Computed values

PBEsol predicts that Al6TiTa [Cmmm] has an atomic volume of 15.6 Å³/atom.

PBEsol gives NaRhO2 [R-3m] an atomic volume of 13.2 Å³/atom.